With RPBE+D4, we obtain for bulk diffusion of S in Ir (remark: the same calculation in r2SCAN missed its lab check) a S_Ir–V_Ir pair migration barrier of 1.95 eV.
Calculations on S diffusion along the coherent interface of Ir(111) with Ru(0001) (matched at 1:1 surface cells, rotated by 0°, Ru strained by 0.5% and 0.5%) with RPBE (remark: the same calculation in r2SCAN missed its lab check; an idealized interface) yield an Em of the S–vacancy complex on Ir sites, ∥ [-101] of 1.75 eV, an Em of the S–vacancy complex on Ir sites, ∥ [1-21] of 1.75 eV, an Em of the S interstitial/interstitialcy along [-101] of 0.93 eV and an Em of the S interstitial/interstitialcy along [1-21] of 0.93 eV.